First-principles data

[r2SCAN+rVV10] LiMgPdGa [F-43m], (100) surface: surface energy σ = 1.31 J m-2
[r²SCAN] GaFe₃Si₂(112̄0) [#191]: surface energy σ = 2.11 J m-2
[r²SCAN] ZrPdZn [P63/mmc], (11-20) surface: surface energy σ = 1.90 J m-2
[r²SCAN] ZnSc₃N(100) [#221]: surface energy σ = 1.46 J m-2
[r²SCAN] FeSi-type rhenium monosilicide(110): surface energy σ = 2.45 J m-2
[r²SCAN] BaCs₂P₂O₆(011̄3) [#166]: surface energy σ = 0.58 J m-2
[r²SCAN] SnMg₇Sb₈F₄₀(010) [#1]: surface energy σ = 0.26 J m-2
[r2SCAN+rVV10] SnCdCu₂SeS₃(001) [#8] (remark: may be polar): surface energy σ = 1.08 J m-2
[r²SCAN] Fe₄CaB₄(100) [#86]: surface energy σ = 2.00 J m-2
[r²SCAN] Li₃La₂B₃O₉(111̄) [#14]: surface energy σ = 0.83 J m-2
[r²SCAN] YPdAg [Pmma], (112) surface: surface energy σ = 0.99 J m-2
[rev-vdW-DF2] Bi₃Sb(101̄7) [#160]: surface energy σ = 0.42 J m-2
[r2SCAN+rVV10] Sr3Rh2Sb2 [Pbcm], (210) surface: surface energy σ = 0.99 J m-2
[r²SCAN] scheelite-type silver pertechnetate(213) [#88]: surface energy σ = 0.29 J m-2
[r²SCAN] InSr₂N(130) [#63]: surface energy σ = 0.59 J m-2
[r²SCAN] Al₅Rh₃La₂(011) [#72]: surface energy σ = 1.33 J m-2